Calculated properties

With DFT-PBEsol, we obtain for V5C4N (space group R-3m) a softest optical mode frequency at q = 0 (negative if unstable) of 133.3 cm⁻¹.
With GFN1-xTB (tight binding), we obtain for trigonal AlB5N6 (space group P3m1) (3 GPa) an atomic volume of 6.7 A^3/atom.
With DFT-PBEsol, we obtain for hexagonal Pb3Si3N8 (space group P-6) (-1.6% biaxial strain parallel to (0001)) (remark: doubtful: the gap is so narrow that the bands may be crossed or inverted) a theoretical lowest direct band-gap energy E_dir of 0.162 eV.
Calculations on orthorhombic NaRuFeP2 (space group F222) (atomic ordering with I-4m2 symmetry) with DFT-r2SCAN yield an atomic volume of 14.5 A^3/atom.
Calculations on a 2D sheet of WCrO6 (cell parameters taken from WMoO6) with DFT-r2SCAN (remark: doubtful) yield a CBM depth below vacuum of 8.55 eV.
Calculations on trigonal Ba2NiZn3Si2 (space group P3m1) with MACE-MPA-0 (machine-learned potential) yield a softest optical mode frequency at q = 0 (negative if unstable) of 47.23 cm⁻¹.
Calculations on RuNiCo4 (space group C2/m) (on the lattice of RuIrCo4) with HSE03 yield a magnetization M of 1.84 μ_B/atom.
With DFT-r2SCAN, we obtain for monoclinic ordered Cs0.5K0.5AuCl4 (space group C2) a theoretical lowest direct band-gap energy E_dir of 2.222 eV.
Calculations on cubic Ru2FeAl (space group Fm-3m) (ε_biax = +1.6% in the (110) plane, all other strains zero) with DFT-PBEsol (remark: not the ground state) yield a magnetization M of 0.76 μ_B/atom.
With DFT-r2SCAN, we obtain for rhombohedral Sr2AgGa (space group R3m) a density of 4.047 g/cm^3, a mean nearest-neighbour distance of 2.993 Å, a cell parameter a of 4.607 Å, a lattice constant c of 23.63 Å and a ⟨d_NN⟩ (Ag site, 3-fold coordination) of 2.660 Å.
With DFT (LDA), we obtain for tetragonal HfW2CrN2 (space group P4mm) an average DOS within approximately ±0.2 eV of the Fermi level of 0.355 states/eV per atom.
Calculations on orthorhombic ordered NiGe1.5Si0.5 (space group Aem2) with v2-sregTM yield an average DOS within approximately ±0.4 eV of the Fermi level of 0.358 states/eV per atom.
With vdW-DF3-opt1, we obtain for tetragonal PdCuSn4 (space group P4/mmm) (+1.5% uniaxial deformation along [001]) an average DOS within approximately ±0.2 eV of the Fermi level of 0.371 states/eV per atom.
With PET-MAD-S 1.6 (machine-learned potential), we obtain for tetragonal Ti4Pt5Pd (space group P4/mmm) an E_form of -0.85 eV/atom.
With DFT-r2SCAN, we obtain for tetragonal SrAg2F8 (space group I422) a median optical transition energy of 4.838 eV.
Calculations on cubic NbMn2Ga (space group Fm-3m) (magnetic moments reversed on every other (110) plane) with HSE12 yield an atomic volume of 15.8 A^3/atom.